First-principles data

Within mBEEF, the Pb2CdSe3(10-10) surface [P-3m1] (14.6 Å film) is found to have a conduction band minimum below the vacuum level of 3.9 eV.